First-principles data

| crystal | space group | case | functional | mean isomer shift against Ru metal [mm/s] |
|---|---|---|---|---|
| Hf3Ru4Sn | Pmmm, orthorhombic | 99Ru Mössbauer parameters | DFT-r2SCAN | -0.30 |
| Sm2Ru3Ge5 | Ibam, orthorhombic | 99Ru Mössbauer parameters | DFT-r2SCAN | -0.45 |